## rhombohedral Ca<sub>2</sub>AgPt<sub>3</sub> (space group R-3m)
SCAN+rVV10 results
mean density of states in a window of roughly ±0.2 eV centred on E<sub>F</sub>: 0.534 states/eV per atom